{"compound": "low-density amorphous InGaZnO₄ (4.75 g/cm³)", "system": "O atom (neighbours Zn at 1.79 Å (which has 3 O), In at 2.09 Å (5 O), In at 2.26 Å (5 O); 3.45 Å from the defect) at an O vacancy (charge +1; the missing O was bonded to 2 In and 1 Zn; nearest metals In at 2.0 Å, In at 2.5 Å, Zn at 2.7 Å, Ga at 3.3 Å and In at 3.6 Å)", "method": "HSE06 on r2SCAN geometries", "remark": "not checked against measurements; a learned potential made the glass; this form is never the stable one in HSE06", "one-third of the trace of the ¹⁷O hyperfine tensor [MHz]": -44.2, "smallest-magnitude principal value of the ¹⁷O hyperfine tensor [MHz]": -27.4, "principal ¹⁷O hyperfine coupling constant of intermediate magnitude [MHz]": -27.6, "largest-magnitude principal component of the oxygen-17 hyperfine interaction [MHz]": -77.5}